Computed values

ZnRh₅Mg₄ in P4/mmm | GGA-PBEsol | elastic constant C33: 193.5 GPa | elastic constant C44: 87.85 GPa | Poisson's ratio (Hill average): 0.289 | longitudinal speed of sound in a polycrystal: 5.381 km/s | transverse speed of sound in a polycrystal: 2.930 km/s | elastic Debye temperature: 400.6 K
LaTiPt2Zn in I-4m2 | GGA-PBEsol | elastic constant C33: 189.1 GPa | elastic constant C44: 17.70 GPa | Poisson's ratio (Hill average): 0.441